Computed values

We ran DFT (r2SCAN) on monoclinic ordered ZrTe0.75Se0.25 (C2) and found that its volume is 23 Å3/atom.